Simulation summary

compound; symmetry; method; remark; ω_max(Γ) [cm-1]
CsRhSe2; R3m; MACE-MPA-0 (machine-learned potential); without LO-TO splitting; 204
FeZn4Zr5; P4/mmm; PBEsol; without LO-TO splitting; 225
Al4As4InP; Cm; PET-OMAD-S+D3(BJ) (machine-learned potential); without LO-TO splitting; 424
AgInTe3Zr; P2_1/m; r2SCAN; without LO-TO splitting; 198
Al3CoPd2; P4/mmm; PBEsol; without LO-TO splitting; 365
F6HgLiRb; P312; PBEsol; without LO-TO splitting; 452
Ca2Pd2Sr; P4/mbm; PBEsol; without LO-TO splitting; 192
PtRh2Ru; P4mm; PBEsol; without LO-TO splitting; 242
GaInZn; C2/m; PET-OMAD-S (machine-learned potential); without LO-TO splitting; 180
CaP2Zr; R3m; PET-OMAD-S (machine-learned potential); without LO-TO splitting; 329
GaNb6Pt; I4/mmm; PET-MAD-S 1.6 (machine-learned potential); without LO-TO splitting; 261
Ca2SnTe3; Immm; PBEsol; without LO-TO splitting; 179
NbV4Fe5; P4/mmm; PET-OMat-S (machine-learned potential); without LO-TO splitting; 319
AuNi2Zn; Pmmn; PBEsol; without LO-TO splitting; 243
Ge2LaPdSi; I4mm; PET-OMAD-S (machine-learned potential); without LO-TO splitting; 357
AuBi2Pt; R-3m; PET-OMAD-S (machine-learned potential); "doubtful: it relaxed to a cell whose proportions differ from the given one's by over 8%; without LO-TO splitting"; 111